{"formula": "C8H20AgBiI5N", "sg": "P-1, #2", "xc": "r²SCAN+rVV10", "distance between the nearest carbon and hydrogen atoms [Å]": 1.09, "distance between the nearest carbon and nitrogen atoms [Å]": 1.51, "distance between the nearest silver and iodine atoms [Å]": 2.82, "distance between the nearest bismuth and iodine atoms [Å]": 2.90}
{"formula": "SrHfBr6", "sg": "C2/m", "xc": "r²SCAN+rVV10", "ΔEf [eV atom⁻¹]": -1.9}
{"formula": "CaBi2S4", "sg": "Cmcm, #63", "xc": "r²SCAN+rVV10", "∂Eg/∂p [meV/GPa]": 8.3, "computed dE_g/d ln V [eV]": -0.54, "computed volume deformation potential of the minimum direct band gap [eV]": 0.10, "inverse volume compressibility [GPa]": 65.0}
{"formula": "Y6NiSi2S14", "sg": "P3, #143", "xc": "DFT-r2SCAN", "mean Bader atomic volume of yttrium [Å3]": 14.4, "mean Bader atomic volume of nickel [Å3]": 10.7, "mean Bader atomic volume of silicon [Å3]": 5.3, "mean Bader atomic volume of sulfur [Å3]": 26.1}
{"formula": "Sc2RuIr", "sg": "Fm-3m", "xc": "DFT-r2SCAN", "shear modulus [GPa]": 78.7, "E [GPa]": 204, "Poisson's ratio": 0.30, "density [g/cm3]": 9.71, "inverse volume compressibility [GPa]": 168, "universal elastic anisotropy (AU)": 0.10}
{"formula": "CaMgAgZn", "sg": "F-43m, #216", "xc": "DFT-r2SCAN", "R at λ = 450 nm [%]": 65, "R at λ = 550 nm [%]": 84, "R at λ = 633 nm [%]": 86, "R at λ = 650 nm [%]": 86}
{"formula": "Y3Mg3AgAl2", "sg": "P-62m, #189", "xc": "DFT-r2SCAN", "shear modulus [GPa]": 39.4, "E [GPa]": 97.5, "Poisson's ratio": 0.24, "density [g/cm3]": 3.93, "inverse volume compressibility [GPa]": 61.3, "universal elastic anisotropy (AU)": 0.74}
{"formula": "Ba3Ca3As2P4", "sg": "P-62m, #189", "xc": "r²SCAN+rVV10", "density of states effective mass for electrons [m_0]": 1.1, "effective DOS Nc (T = 300 K) [cm^-3]": 3e+19, "energy separation between the two lowest conduction bands [eV]": 0.36, "hole mass [m_0]": 0.79, "m*_DOS,h [m_0]": 1.2, "300 K effective density of valence-band states NV [cm^-3]": 3.4e+19}
{"formula": "Sc5As4S", "sg": "I4/m", "xc": "DFT-r2SCAN", "C16 [GPa]": 16.2}
{"formula": "CaPdGa", "sg": "Pbcm, #57", "xc": "DFT-r2SCAN", "CIE 1976 lightness": 82, "CIELAB red-green coordinate a*": 0.00, "b* (CIELAB color)": 3, "CIE 1976 a,b chroma": 3}
{"formula": "C18H15Br2NO2", "sg": "Pc, #7", "xc": "r²SCAN+rVV10", "mean atomic volume [Å³ per atom]": 11}
{"formula": "BaBiO2F", "sg": "P21/m", "xc": "DFT-r2SCAN", "electron effective mass m* [m_0]": 1.50}
{"formula": "BaY(PO4)2", "sg": "C2/m, #12", "xc": "DFT-r2SCAN", "ΔEf [eV atom⁻¹]": -2.9}
{"formula": "Pd2GeSb", "sg": "Pmc21", "xc": "DFT-r2SCAN", "mean Bader effective charge QB of Pd [e]": -0.37, "mean Bader effective charge QB of Ge [e]": 0.30, "mean Bader effective charge QB of Sb [e]": 0.44}
{"formula": "ThAg5", "sg": "F-43m, #216", "xc": "DFT-r2SCAN", "ΔEf [eV atom⁻¹]": -0.1}
{"formula": "TaRu3", "sg": "I4/mmm", "xc": "DFT-r2SCAN", "remark": "metallic, and in good metals electrons carry most of the heat", "Wiedemann–Franz estimate of κe at room temperature [W/m·K]": 34, "Pugh ratio (K/G)": 2.14, "longitudinal wave velocity [km/s]": 5.89, "transverse sound velocity [km/s]": 3.16, "mean sound speed [km/s]": 3.53, "θD [K]": 431, "lower limit of lattice thermal conductivity [W/m·K]": 1.1}
{"formula": "MnNi3", "sg": "P6_3/mmc, #194", "xc": "DFT-r2SCAN", "Mn 3d partial density of states at the Fermi level per eV per Mn atom": 0.37, "Ni 3d partial density of states at the Fermi level per eV per Ni atom": 0.55}
{"formula": "LaAgAuSn", "sg": "F-43m, #216", "xc": "DFT-r2SCAN", "CIE 1976 lightness": 79, "CIELAB red-green coordinate a*": 5, "b* (CIELAB color)": 10, "CIE 1976 a,b chroma": 11}
{"formula": "LaZn3Sb3", "sg": "P6_3/mmc, #194", "xc": "r²SCAN+rVV10", "mean Bader atomic volume of lanthanum [Å3]": 23.7, "mean Bader atomic volume of zinc [Å3]": 18.5, "mean Bader atomic volume of antimony [Å3]": 36.5}
{"formula": "Sr2TmMoO6", "sg": "C2/m, #12", "xc": "r²SCAN+U shifted to the HSE06 gap", "refractive index at 589 nm for light polarized at 29° to b": 2.20, "RI at 589 nm (38° from the c axis)": 2.20, "refractive index for 589 nm light polarised at an angle of 62° to the a-axis": 2.27}
{"formula": "YRuAl3", "sg": "Pm-3m, #221", "xc": "DFT-r2SCAN", "mean Bader atomic volume of yttrium [Å3]": 15.0, "mean Bader atomic volume of ruthenium [Å3]": 32.5, "mean Bader atomic volume of aluminum [Å3]": 13.4}
{"formula": "Cs3Rb4KF8", "sg": "R-3m", "xc": "DFT-r2SCAN", "5p orbital population per Cs atom (occupied states)": 5.9, "centroid of the occupied Cs 5p PDOS (E_VBM = 0) [eV]": -5.25, "4p orbital population per Rb atom (occupied states)": 6.0, "centroid of the occupied Rb 4p PDOS (E_VBM = 0) [eV]": -7.59, "3p orbital population per K atom (occupied states)": 6.0, "centroid of the occupied K 3p PDOS (E_VBM = 0) [eV]": -10.65}
{"formula": "YInSi", "sg": "Cmcm, #63", "xc": "DFT-r2SCAN", "CIE 1976 lightness": 80, "CIELAB red-green coordinate a*": 0.00, "b* (CIELAB color)": 4, "CIE 1976 a,b chroma": 4}
{"formula": "MgCu2Al5", "sg": "Immm, #71", "xc": "DFT-r2SCAN", "electronic DOS at the Fermi energy [per eV per atom]": 0.25}
{"formula": "Cs3Pb2SnCl9", "sg": "P-3m1, #164", "xc": "r²SCAN+rVV10 shifted to the HSE06 gap", "refractive index in the long-wavelength limit": 2.01, "electronic dielectric constant": 4.03, "index of refraction at 589 nm": 2.29, "Δn(λ → ∞)": 0.001, "optical anisotropy Δn (589 nm)": 0.002, "direct absorption onset at α = 1 μm⁻¹ [eV]": 2.11}
{"formula": "Ba5Ru2O10", "sg": "C222_1, #20", "xc": "DFT-r2SCAN", "net magnetization [μB/atom]": 0.0}
{"formula": "TiRh3Al2", "sg": "P4/mmm, #123", "xc": "DFT-r2SCAN", "remark": "elastically unstable", "density [g/cm3]": 8.22}
{"formula": "La2RhGa3", "sg": "Cm, #8", "xc": "DFT-r2SCAN", "mean atomic volume [Å³ per atom]": 22}
{"formula": "Ba2Ag2NiO2Se2", "sg": "I4/mmm, #139", "xc": "DFT-r2SCAN", "TN [K]": 146, "magnetic transition temperature from mean-field theory (MFT) [K]": 397, "Curie–Weiss temperature [K]": -425, "spin-wave bandwidth [meV]": 119, "maximum magnon velocity v_max [km/s]": 47}
{"formula": "C10H14CuN4O12", "sg": "P-1, #2", "xc": "r²SCAN+rVV10", "shear modulus [GPa]": 10.0, "E [GPa]": 26.5, "Poisson's ratio": 0.33, "density [g/cm3]": 2.01, "inverse volume compressibility [GPa]": 18.1, "universal elastic anisotropy (AU)": 7.4}
{"formula": "Zr5NiSb3", "sg": "P6_3/mcm, #193", "xc": "DFT-r2SCAN", "ε′(633 nm)": 2.8, "imaginary part of the dielectric function at 633 nm": 19}
{"formula": "BiClF8", "sg": "P-1", "xc": "r²SCAN+rVV10", "electron effective mass along an axis tilted 24 degrees from [11−1] [m_0]": 1.4, "electron effective mass along an axis tilted 12 degrees from [1−10] [m_0]": 1.9, "electron effective mass along an axis tilted 14 degrees from [111] [m_0]": 6.2}